First-principles data

[r2SCAN] melilite-type MgO7Si2Sr2: computed smallest direct gap = 5.54 eV
[revPBE+D3] LaCoGe3 (space group I4mm): formation enthalpy = -0.71 eV/atom